{"formula": "Lu3MgN", "sg": "#221", "xc": "TM", "N(E) within ~0.2 eV of EF [states/eV per atom]": 1.037}
{"formula": "Co2CaSiGe", "sg": "#107", "xc": "DFT-PBEsol", "N(E) within ~0.2 eV of EF [states/eV per atom]": 0.431, "Voigt–Reuss–Hill shear modulus [GPa]": 77.16, "modulus of elasticity (Hill average) [GPa]": 189.5, "elastic stiffness c11 [GPa]": 219.1, "elastic stiffness c12 [GPa]": 78.28, "elastic stiffness c13 [GPa]": 70.92}
{"formula": "A15 Ta3Sb", "xc": "DFT-HSE06", "E_f [eV/atom]": -0.2}
{"formula": "SnK2H6", "sg": "#225", "xc": "AM05", "remark": "doubtful: it includes the strain energy of another functional's geometry", "E_f [eV/atom]": -0.1}
{"formula": "SnSi4C5", "sg": "#119", "xc": "GFN1-xTB (tight binding)", "elastic stiffness c13 [GPa]": 134.3, "elastic stiffness c33 [GPa]": 298.2, "elastic stiffness c44 [GPa]": 142.0, "VRH Poisson's ratio": 0.247, "Vickers hardness predicted by an empirical model [GPa]": 18.07, "aggregate compressional wave velocity VP [km/s]": 9.263}
{"formula": "Ta2CB", "sg": "P-3m1", "xc": "DFT-r2SCAN", "e-ph resistivity at 300 K (I ∥ ab) [μΩ-cm]": 68.53, "ρph(300 K) along c [μΩ-cm]": 61.29, "electron-phonon mass enhancement parameter λ": 1.014, "300 K electron mean free path [nm]": 2.418}
{"formula": "WMo3O12", "sg": "#8", "case": "+1.2% biaxial strain in the (001) plane", "xc": "DFT-r2SCAN", "unit-cell parameter a [Å]": 10.84, "b lattice parameter [Å]": 10.82, "c-axis length [Å]": 3.870, "ρ [g/cm³]": 4.856, "mean distance to the closest neighbouring atom [Å]": 1.758, "shortest bond length from Mo to its first coordination sphere [Å]": 1.738}
{"formula": "SnPd", "sg": "#63", "xc": "BEEF-vdW", "N(E) within ~0.2 eV of EF [states/eV per atom]": 0.412, "mean magnitude of the group velocity on the Fermi surface [10⁵ m/s]": 7.077}
{"formula": "B2S2Te9", "sg": "C2", "xc": "HSE06+D3(BJ)", "theoretical Eg [eV]": 0.0}
{"formula": "AuAgS", "sg": "#11", "xc": "SevenNet-l3i5+D3(BJ) (machine-learned potential)", "Voigt–Reuss–Hill shear modulus [GPa]": 12.31, "modulus of elasticity (Hill average) [GPa]": 33.39, "VRH Poisson's ratio": 0.356, "aggregate compressional wave velocity VP [km/s]": 2.558, "polycrystalline transverse sound velocity [km/s]": 1.210, "Debye temperature from elastic constants [K]": 144.3}
{"formula": "Al2ZnMo", "sg": "#139", "xc": "SevenNet-l3i5 (machine-learned potential)", "E_f [eV/atom]": -0.2}
{"formula": "Al4InN2P3", "sg": "#160", "case": "+3% biaxial strain in the (10-10) plane", "xc": "DFT (LDA)", "theoretical Eg [eV]": 0.0}